Computed values

DFT-LDA gives BaSrHfZrO6 (P2/m, no. 10) (pressurized to 2 GPa) a hole effective mass (harmonic mean over directions) of 1.213 m0.